r²SCAN predicts that CsZn2BO3Cl2 (R32) (-0.5% biaxial strain in the (0001) plane) has a min. optical phonon freq. at Γ (imag. as negative) of 33.93 cm-1.
LDA predicts that NbIrSi (F-43m) has a min. optical phonon freq. at Γ (imag. as negative) of 239.4 cm-1.
HSE predicts that Sr2CoZnO2Se2 (P3m1) (-1% uniaxial strain along [11-20]) (remark: not the ground state) has a min. optical phonon freq. at Γ (imag. as negative) of 53.19 cm-1.
PET-OMAD-S (machine-learned potential) predicts that Sc2AuCuGe2 (P3m1) has a min. optical phonon freq. at Γ (imag. as negative) of 96.99 cm-1.
PET-OMat-S+D3(BJ) (machine-learned potential) gives Cd4ZnS3Se2 (Imm2) a min. optical phonon freq. at Γ (imag. as negative) of 31.59 cm-1, an average κ_L at room temperature of 4.019 W/m-K and a Tr(κ_L)/3 at room temperature with zero isotopic mass variance of 4.090 W/m-K.
GGA-PBEsol gives CsTlIn2Cl4 (P2/m) a min. optical phonon freq. at Γ (imag. as negative) of -62.25 cm-1, an ε_∞ (isotropic average) of 4.235 and an isotropically averaged refractive index n(λ → ∞) of 2.058.
HSE predicts that L12-ordered CrPt3 (+1.5% biaxial strain in the (001) plane) has a min. optical phonon freq. at Γ (imag. as negative) of 115.9 cm-1.
r²SCAN predicts that CaRu2Al3 (P4/mmm) has a min. optical phonon freq. at Γ (imag. as negative) of 99.85 cm-1.
GGA-PBEsol gives Sr3Sc2O5Te (P4/mmm) a min. optical phonon freq. at Γ (imag. as negative) of -39.94 cm-1, an ε_∞ (isotropic average) of 5.201 and an isotropically averaged refractive index n(λ → ∞) of 2.281.
GGA-PBEsol gives Y2La2ON3 (Pm) a min. optical phonon freq. at Γ (imag. as negative) of 105.5 cm-1.
MACE-MPA-0 (machine-learned potential) predicts that Au2In (Fd-3m) has a min. optical phonon freq. at Γ (imag. as negative) of -39.24 cm-1.
GGA-PBEsol gives CsRb2Cl3 (P-3m1) a min. optical phonon freq. at Γ (imag. as negative) of 45.63 cm-1, an ε_∞ (isotropic average) of 2.438, an isotropically averaged refractive index n(λ → ∞) of 1.562 and a double refraction (n_e − n_o) of 0.001.